DFT-PBEsol predicts that the (110) facet of L21 Ni2MnIn (film 4.2 angstroms in thickness) has a work function φ of 4.48 eV.
DFT-PBEsol gives the (11-20) surface of Hf2AsP [R3m] (5.5 Å film) a work function φ of 4.23 eV.